Computed values

Task: estimate the DFT-r2SCAN result for NbSiAs (P4/nmm, #129).
Answer: ε_1 at 633 nm 19 and imaginary permittivity ε″ at 633 nm 17

Task: estimate the DFT-r2SCAN result for ScAuGe (P63mc, #186).
Answer: ε_1 at 633 nm 16 and imaginary permittivity ε″ at 633 nm 24

Task: estimate the DFT-r2SCAN result for SrPdGa3 (Cmcm, #63).
Answer: ε_1 at 633 nm -9.4 and imaginary permittivity ε″ at 633 nm 21

Task: estimate the DFT-r2SCAN result for La3MgGa2 (P-3m1).
Answer: ε_1 at 633 nm -2.0 and imaginary permittivity ε″ at 633 nm 27

Q: What does DFT-r2SCAN give for ZrTi2Co (P4/mmm, #123)?
A: The ε_1 at 633 nm is -0.59 and the imaginary permittivity ε″ at 633 nm is 24.

Q: What does DFT-r2SCAN give for Sc6Ru7Al16 (Fm-3m, #225)?
A: The ε_1 at 633 nm is -3.3 and the imaginary permittivity ε″ at 633 nm is 13.

Q: What does DFT-r2SCAN give for Ca4AgIn3 (P4/mmm, #123)?
A: The ε_1 at 633 nm is -9.1 and the imaginary permittivity ε″ at 633 nm is 9.2.

Q: What does DFT-r2SCAN give for Heusler Co2FeGe (Fm-3m, #225)?
A: The ε_1 at 633 nm is 13 and the imaginary permittivity ε″ at 633 nm is 33.

Task: estimate the r²SCAN+rVV10 result for germanium ditelluride (GeTe2) (Ibam, #72).
Answer: ε_1 at 633 nm 10 and imaginary permittivity ε″ at 633 nm 7.3

Task: estimate the DFT-r2SCAN result for Sr2Ni3PdSb4 (P-4m2, #115).
Answer: ε_1 at 633 nm -3.4 and imaginary permittivity ε″ at 633 nm 8.3

Task: estimate the DFT-r2SCAN result for TiCo4Al (F-43m, #216).
Answer: ε_1 at 633 nm -6.4 and imaginary permittivity ε″ at 633 nm 25

Task: estimate the DFT-r2SCAN result for Hf2Zr3Ni2 (C2/m, #12).
Answer: ε_1 at 633 nm -0.24 and imaginary permittivity ε″ at 633 nm 23

Q: What does DFT-r2SCAN give for LaCu2Ag2 (I4/mmm, #139)?
A: The ε_1 at 633 nm is -9.8 and the imaginary permittivity ε″ at 633 nm is 8.9.

Q: What does DFT-r2SCAN give for ZrCo2Ni4 (I4/mmm, #139)?
A: The ε_1 at 633 nm is -4.7 and the imaginary permittivity ε″ at 633 nm is 27.

Q: What does DFT-r2SCAN give for Y4C2O (Imma, #74)?
A: The ε_1 at 633 nm is 3.8 and the imaginary permittivity ε″ at 633 nm is 8.4.

Q: What does DFT-r2SCAN give for ScPdZn2 (Fm-3m)?
A: The ε_1 at 633 nm is -8.5 and the imaginary permittivity ε″ at 633 nm is 15.